Calculated properties

We ran DD-RSH-CAM on H_C in B4C in Cm (position 2a, x/a = 0.57, y/b = 0, z/c = 0.92) and found that its zero phonon line (electron capture at charge 0) is 2.89 eV, its relaxation energy (electron capture at charge 0) is 0.60 eV, its mean phonon energy (electron capture at charge 0) is 86 meV, its lower bound on the Huang Rhys factor (electron capture at charge 0) is 7.0, its classical barrier to nonradiative capture (electron capture at charge 0) is 2.18 eV and its emission peak if radiative (electron capture at charge 0) is 2.29 eV.